First-principles data

r2SCAN run on orthorhombic ScCo2Zn10 in Cmcm, No. 63 finished: theoretical band gap Eg = 0.00 eV
HSE06 run on orthorhombic chromium sesquioxide in Pbcn, No. 60 finished: theoretical band gap Eg = 4.50 eV; vs lab value: Cr2O3 (eskolaite, R-3c): band gap = 3.5 eV
HSE06 run on monoclinic NaVTeO5 in P21/c, No. 14 finished: theoretical band gap Eg = 4.31 eV
HSE06 run on monoclinic Fe2SbSe3 in Pm, No. 6 finished: theoretical band gap Eg = 0.00 eV
HSE06 run on orthorhombic Sr6AsS4 in Cmcm, No. 63 finished: theoretical band gap Eg = 0.20 eV
r2SCAN+U run on orthorhombic CuMnCrO4 in Imma, No. 74 finished: theoretical band gap Eg = 0.00 eV
r2SCAN+rVV10 run on tetragonal Sc5Te4 in I4/m, No. 87 finished: theoretical band gap Eg = 0.00 eV
HSE06 run on C22H25NO5S in P1 finished: theoretical band gap Eg = 4.70 eV
r2SCAN run on AgHf4S8 in R-3m finished: theoretical band gap Eg = 0.00 eV
r2SCAN run on YbMg2FeH8 in P-3m1 finished: theoretical band gap Eg = 0.00 eV
HSE06 run on KFeIrP2 in I-4m2 finished: theoretical band gap Eg = 0.00 eV
r2SCAN run on hexagonal Ta4GeB2As in P-6m2, No. 187 finished: theoretical band gap Eg = 0.00 eV
HSE06 run on trigonal K3Sc(PO4)2 in P-3, No. 147 finished: theoretical band gap Eg = 6.39 eV
HSE06 run on tetragonal TiPt6Sn in P4/mmm, No. 123 finished: theoretical band gap Eg = 0.00 eV
HSE06 run on monoclinic RaCrTeO6 in C2, No. 5 finished: theoretical band gap Eg = 2.86 eV
HSE06 run on RbCuCl3 in P63/mmc finished: theoretical band gap Eg = 1.91 eV
HSE06 run on AgGa3Cr8Se16 in P-4m2 finished: theoretical band gap Eg = 0.00 eV
r2SCAN run on orthorhombic Ti2BiSb3 in Fmm2, No. 42 finished: theoretical band gap Eg = 0.00 eV
r2SCAN run on tetragonal Ca2PdPt3Ga4 in P-4m2, No. 115 finished: theoretical band gap Eg = 0.00 eV
HSE06 run on monoclinic KMnCl4 in C2/c, No. 15 finished: theoretical band gap Eg = 2.36 eV
r2SCAN+rVV10 run on orthorhombic Y5Si2Sb2 in Cmce, No. 64 finished: theoretical band gap Eg = 0.00 eV
r2SCAN+U run on rhombohedral SrPuCl6 in R-3, No. 148 finished: theoretical band gap Eg = 1.58 eV
r2SCAN run on TmAl3 in Pm-3m (remark: 4f levels left out) finished: theoretical band gap Eg = 0.00 eV
HSE06 run on monoclinic ordered Ba2.5Sr0.5Bi2 in C2/m, No. 12 finished: theoretical band gap Eg = 0.08 eV